First-principles data

We ran PBEsol ΔSCF on r²SCAN+rVV10 geometries on a surface Ru atom (bonded to H, 6 Al and 4 Ru, and to 2 C of the adsorbate; 0.2 Å above the adsorbate-free surface's top heavy atom; one of 2 alike) beside reacted GaEt3 (split into C2H5Ga (on Al and Ru) and 2 × C2H5 (on Ru)) on clean RuAl(110) surface (areal coverage of 1.00 per square nanometer) (remark: its lab check passed, but had no case like this; other products may be lower) and found that its Ru 3d5/2 BE shift from the substrate signal is 0.45 eV.